Ni2PdSn4 [P-1, No. 2] by r2SCAN → lattice constant a 4.126 Å, lattice constant b 5.257 Å, lattice parameter c 6.578 Å, density ρ 8.850 g cm⁻³, average distance from each atom to its closest neighbor 2.665 Å, Ni–neighbour distance averaged over the 10 closest atoms 2.694 Å
1T-NbS2 [P-3m1], Ta substituting for Nb, 1 in 9 by rVV10 → density of states N(E) averaged over approximately E_F ± 0.4 eV 0.529 states/eV per atom
Co3Ni3Pd2 [R3m, No. 160] by EAM (force field) → bulk elastic modulus 161 GPa
Ga3AlAs3Sb [R3m], neutral Al vacancy (next to 1 As and 3 Sb), 48-atom cell, from the pure elements by rev-vdW-DF2 (remark: doubtful: it includes the strain energy of another functional's geometry) → formation energy E_f 1.2 eV
ordered Cs0.5Na2.5Bi(11-20) surface [P3m1, No. 156], 5.4 Å thick film by PBEsol → ionization potential 2.5 eV
FeC6N6H8O2 [C2/m, No. 12], point defect Si_N (next to 2 C), 1 of 12 replaced by HSE06 (remark: doubtful) → calculated maximum gap around the Fermi energy 1.499 eV
Co2V2O7 (cobalt pyrovanadate) [C2/m, No. 12], (010)-oriented surface, 4.2 Å thick film by HSE06 → magnetic moment per atom 0.5 μB per atom
GaS (gallium(II) sulfide) [R-3m, No. 166], point defect Si_S, 1 of 14 replaced by HSE06 (remark: doubtful: it includes the strain energy of another functional's geometry) → energy of substitution 3.5 eV
CaIrO3-type manganese metagermanate, point defect V_Ge (q = 0), 30-atom supercell by r2SCAN-L (remark: not the ground state) → net magnetic moment of the simulation cell (spin only) 26 μ_B, largest local spin magnetic moment μ_spin 4.528 μ_B
CdMg4O6Zn [C2, No. 5] by MACE-MPA-0 (machine-learned potential) → speed of sound (shear waves, polycrystal) 4.032 km/s, Debye characteristic temperature from elastic data 611.2 K
CoFe4Ni3 [I4/mmm, No. 139], point defect Pt_Ni (next to 2 Co, 8 Fe and 2 Ni), 1 of 12 replaced by GAM (remark: doubtful: it includes the strain energy of another functional's geometry) → energy of substitution -0.3 eV
AgAl3Mn2 [P4/mmm, No. 123] by PET-OMat-S (machine-learned potential) → ΔH_f -0.2 eV atom⁻¹
Ga6AlP6As [R3m], Hg substituting for Ga (site 3 of 6), 1 in 18 by r2SCAN → lattice constant a 3.890 Å, lattice parameter c 66.77 Å, average bond length at the dopant site (4 nearest neighbors) 2.517 Å, volume change per atom 0.938 %
Al4Ni3Ti(100) surface [I4/mmm, No. 139], 7.7 Å thick film by r2SCAN → WF 4.5 eV
InIr7 [Fm-3m, No. 225], point defect V_In (q = 0), 32-atom host supercell, In-rich regime by PBEsol (remark: doubtful) → formation energy E_f 1.3 eV
CuSn2 [Fm-3m] by HSE06 (remark: doubtful) → density of states N(E) averaged over approximately E_F ± 0.2 eV 0.421 states/eV per atom, average v_F 12.61 10⁵ m/s
N3Sc4Zn [P6_3/mmc, No. 194], point defect Y_Sc (6-fold site), doped with 12.5% yttrium by HSE06 → density of states N(E) averaged over approximately E_F ± 0.4 eV 0.286 states/eV per atom
Ti6CoCu5 [C2/m] by r2SCAN (remark: doubtful) → V/N 14 Å³ per atom
Ni2NpSi2 [I4/mmm, No. 139] by LDA → density of states N(E) averaged over approximately E_F ± 0.4 eV 1.744 states/eV per atom, largest local spin magnetic moment μ_spin 3.173 μ_B
Ba4In4AsP3 [Pm] by SevenNet-0 (machine-learned potential) → V/N 32 Å³ per atom
Fe7Co [I4/mmm], (100) surface, 4.0 Å film by r2SCAN → magnetic moment per atom 2.7 μB per atom
Al3As7Ga4 [Imm2, No. 44], point defect Al_i (q = 0), 28-atom simulation cell, with respect to the elemental phases by LDA (remark: doubtful: it includes the strain energy of another functional's geometry) → formation energy E_f 2.8 eV
HfMgO4Zn [Imma, No. 74], point defect F_O (next to 2 Hf, 1 Mg and 1 Zn), 1 of 16 replaced by r2SCAN → lattice constant a 6.083 Å, lattice constant b 6.209 Å, lattice parameter c 8.735 Å, average bond length at the dopant site (4 nearest neighbors) 2.245 Å, volume change per atom 1.397 %
Co5NiPt2 [R3m, No. 160] by PET-OMat-S (machine-learned potential) → ΔH_f 0.1 eV atom⁻¹